At the B3LYP-D4/C-PCM with 12 explicit outer waters level, Ga(H$_2$O)$_6$³⁺ (aq) (singlet with an octahedral ligand arrangement) shows a mean Ga–O(water) bond distance of 2.000 Å, a mean H-bond count with outer waters (solute as donor) of 12 and a mean number of H-bonds accepted by the solute from the outer waters of 1.3.
At the ωB97M-V/C-PCM//B3LYP-D4 level, AcOOH oxidation in aqueous medium of the Si–Ge bond in a cluster mimicking SiGe beneath a native oxide film (Si(OSiH$_3$)$_3$-GeH$_3$) (3 additional explicit water molecules, 1 M etchant, stepwise oxidation) (remark: this method missed its lab check; in ωB97M-V/SMD it lies below a neighboring minimum, so is no barrier from that side) shows a first transition-state free energy with respect to infinitely separated reactants (silicon–oxygen bond formation and hydrogen transfer, 25 °C) of 81.7 kJ mol⁻¹.
According to rev-vdW-DF2 + harmonic transition-state theory, hydrogen in-diffusion at Rh(111) (the most weakly bound atom of an adsorbed layer of 10.6 H atoms/nm² (6 per cell), with the others left on the surface, from its most stable site up to 2.15 Å deep to that 2.15 to 4.3 Å deep, no tunneling) (remark: not checked against measurements) has a log₁₀ k (T = 200 °C, k in s⁻¹) of 6.6, a log₁₀ k (T = 300 °C, k in s⁻¹) of 7.7 and a log₁₀ k (T = 400 °C, k in s⁻¹) of 8.5.
At the dielectric-dependent range-separated hybrid r2SCAN level, single Ni adatom on a freestanding 1T-HfS$_2$ monolayer (remark: depends on the cell's size; such values missed their lab check) shows a (0/-1) defect level above the top of the valence band of 2.74 eV, a (0/-1) defect level below the bottom of the conduction band of 0.32 eV and an absolute (0/-1) transition level (vacuum level = 0) of -4.76 eV.
At the DFT-r2SCAN level, a Zn atom (bonded to 3 O and 1 H; to 3 O without the defect; 1.75 Å from the defect) at an O vacancy holding one H (charge -1; as H on metal; the missing O was bonded to 4 Zn; nearest metals Zn at 1.4 Å, Zn at 1.6 Å, Zn at 1.8 Å, Zn at 2.2 Å and Zn at 3.6 Å) in amorphous Ga-Zn oxide (Ga:Zn = 1:5) (remark: not checked against measurements; a learned potential made the glass; metals trap two of the electrons, and in HSE06 such forms are almost never as stable as charge +1; without the cell's charged background, about 0.2 eV higher per unit of positive charge; with the core hole its sign may differ) shows an initial-state Zn 1s core-level shift (CLS) from the mean Zn binding energy in the defect-free film of 0.24 eV and a change in the atom's initial-state Zn 1s binding energy on introducing the defect of -0.41 eV.
At the HSE06 ΔSCF on r2SCAN geometries level, C on O's site next to interstitial Ga in beta-Ga2O3 [C2/m] (charge +3, on the Ga site with 4 O at 1.84 to 1.87 Å and the O site with 3 Ga at 1.84 to 1.94 Å, atom: C with 1 O at 1.56 Å and 3 Ga at 1.91 to 2.01 Å, part of the defect) (remark: such values missed their lab check) shows a C 1s XPS chemical shift vs. interstitial C (q = +4) of -7.74 eV.
According to TASK on r2SCAN geometries, Sb-doped Si (Fd-3m, 3.9×10²⁰ cm⁻³, 0.781 at.% substitutional Sb) (non-SOC calculation, ordered array of neutral impurities, host at its undoped r2SCAN lattice constants) (remark: the same calculation in HSE06 missed its lab check) has a theoretical energy gap change of the dopant-free host with an equal number of excess electrons in a homogeneous neutralizing background of -0.009 eV, an optical mass of the pristine host at the same free-electron density with compensating jellium of 0.317 m_0 and an unscreened plasma frequency of the undoped host with the same number of electrons in a jellium background of 1.30 eV.
According to r2SCAN+rVV10, cubic zinc-blende GaN with 20.8% of the cations substituted by Sc (fully relaxed Ga$_{38}$Sc$_{10}$N$_{48}$ supercell, one special quasi-random structure) has a unit-cell edge length a of 4.568 Å.
At the ωB97M-V/C-PCM//B3LYP-D4 level, the aqueous oxidation of the Ge-Si bond of Ge(OH)2F-SiH3 (a cluster model of SiGe) by H2O2 (3 further explicit waters, etchant at 1 mol/L, multistep oxidation) (remark: this method missed its lab check; no saddle was found, so a constrained structure stands in for it) shows a ΔG of TS1 for Si-O bond formation at 25 °C with respect to the separate reactants of 34.9 kJ mol⁻¹.
At the ωB97M-V//ωB97X-D3(BJ) level, gaseous Zr(NCO)(OMe)3 (name: (isocyanato)trimethoxozirconium) (remark: not checked against measurements) shows a vertical IE of 10.09 eV, a first adiabatic ionization energy of 9.44 eV, an AEA of 0.04 eV and an anion vertical electron detachment energy (VEDE) of 1.43 eV.
According to r2SCAN+rVV10, an isolated Au atom on unsupported graphene with a carbon divacancy (adatom at its adsorption site, supercell with 70 sheet atoms) has a work function of the atom-bearing side of 4.76 eV.
At the r2SCAN ΔSCF level, an O atom (neighbours Ga at 1.83 Å (which has 4 O), Zn at 1.83 Å (3 O), Zn at 1.94 Å (4 O); 2.72 Å from the defect) at an O vacancy holding one H (charge -1; as H on metal; the missing O was bonded to 1 In, 1 Ga and 2 Zn; nearest metals Ga at 1.9 Å, Zn at 2.4 Å, Zn at 2.5 Å, In at 2.9 Å and Ga at 3.4 Å) in amorphous InGaZnO$_4$ cooled from the melt at 270 K/ps (remark: not checked against measurements; a learned potential made the glass; it may ionize in a larger cell; metals trap two of the electrons, and in HSE06 such forms are almost never as stable as charge +1; without the cell's charged background, about 0.2 eV higher per unit of positive charge) shows an oxygen 1s core-level binding energy minus its mean value in the film without defects of 0.46 eV.
At the r2SCAN on HSE06 geometries level, a pair made of a substitutional C impurity and a substitutional Pt impurity (C$_{Si}$–Pt$_{Si}$) in diamond cubic Si [Fd-3m, cubic] (-1 charge state, S = 1/2, symmetry close to Cs) shows a total carbon spin population of 0.02 electrons, a total platinum spin population of 0.22 electrons and a total silicon spin population of 0.76 electrons.
At the RPBE//rev-vdW-DF2 level, the reaction tmeda* → CH3N(CH3)CH2CHN(CH3)CH3* + H* on Ni/Si-terminated NiSi(010) (axes b < a < c) (tmeda: tetramethylethylenediamine) shows a transition-state energy referenced to the vapor-phase reactant of 1.28 eV.
At the r2SCAN on r2SCAN+rVV10 geometries level, intact adsorbed ethylene glycol on adsorbate-free Cu(111) (surface coverage 1.14 nm⁻²) shows a work function after adsorption of 4.29 eV.
At the r2SCAN+rVV10 level, scandium-doped TiO$_2$ anatase (2 Sc in place of titanium and 1 vacant oxygen site in 12 formula units) (lowest-energy config. found, stress σ = 0, s.g. P1, ideal anatase axes a ≤ b) (remark: not checked against measurements) shows a unit-cell edge length a of 3.767 Å, a lattice parameter b of 3.855 Å, a lattice constant c of 9.811 Å, a volume per f.u. of 35.62 Å³ and a largest cell-angle deviation Δθ$_{max}$ from 90° of 0.7 °.
At the DFT-r2SCAN level, near-interfacial V_O in an amorphous HfO$_2$/InGaZnO$_4$ bilayer, both layers amorphous (5.7 Å into the amorphous HfO2 from interface 1, total charge +2, reaction: H in the O vacancy + H on a nearby anion → the vacancy + H2) (remark: one path at one site in one model; the products have a lower arrangement; not checked against measurements) shows an E$_a$,rev of 0.31 eV.
According to rev-vdW-DF2, O-substituted Pt(111) (one host atom replaced in the top layer) (O moves off-site on relaxation) (remark: metastable, as the impurity lies lower away from the site) has a h_O above the clean-surface top atomic plane of 1.09 Å, an off-site displacement of O of 2.06 Å, an O–Pt NN distance of 1.93 Å, a q$_{Bader}$(O) of -0.62 e and a Δr$_{max}$ (host atoms) of 0.14 Å.
According to r2SCAN+rVV10 on rev-vdW-DF2 geometries, an ordered monolayer of the amine C18H39N (R-NH2 → RNH2*, R = octadecyl) on bare Mo(110) substrate (molecules packed at 4.09 per nm², 2 to a cell) (remark: this kind of calculation missed its lab check; such changes were mostly too negative) has a work function shift ΔΦ on coating of -2.64 eV.
According to PBEsol on rescaled r2SCAN geometries, one N atom captured by the Ti monovacancy in TiSi$_2$ [Fddd, orthorhombic] (N coordinated by 2 Si, vacancy formation energy included, N referenced to N$_2$ gas and removed Ti to elemental Ti) (remark: not checked against measurements) has an E$_{sol}$ (no ZPE) of 4.04 eV and a ZPE-corrected solution energy (ZPE from r2SCAN) of 4.06 eV.
According to ωB97M-V//ωB97X-D3(BJ), CrOCl⁺ → CrCl⁺ + O (gas phase) (remark: not checked against measurements; unsure, as CCSD(T) disagrees; a ground state's spin is unsure) has a dissociation energy (T = 0 K) of 3.55 eV.
According to r2SCAN+SOC, ThSi2-type YSi$_2$ [I4$_1$/amd, tetragonal] (structure optimized with r2SCAN) has an average carrier speed at the Fermi level of 7.84 ×10⁵ m/s.
According to rev-vdW-DF2, O diffusion into the Si-terminated CoSi$_2$(111) surface (from the most stable adsorbed state of O to its most stable absorbed state at depth ≤ 2.58 Å, at 2.0 atoms/nm²) (remark: not checked against measurements; the thin clean slab is slightly more stable with its upper planes slid) has an overall barrier height excluding zero-point energy of 1.96 eV, a ΔE$_{ZPE}$ (transition state minus initial state) of -0.01 eV and a rate prefactor ν at 300 °C of 4.3e+12 s⁻¹.
According to DFT-HSE06, a Hf vacancy (V$_{Hf}$) in HfO$_2$ [Pca2$_1$, orthorhombic] (charge -1, spin 1/2, about C1 symmetry, nucleus: Hf with 7 O at 2.02 to 2.40 Å, 2.4 Å from the atom with the most spin) (remark: the state is in doubt; the electron may be partly the host's own; the isotropic part lacks core polarization) has a ¹⁷⁷Hf HFC principal value A$_{ii}$ (lowest in magnitude) of -1.43 MHz, an intermediate-magnitude principal value of the ¹⁷⁷Hf hyperfine tensor of -4.99 MHz and a ¹⁷⁷Hf principal hyperfine coupling constant (largest in magnitude) of -5.05 MHz.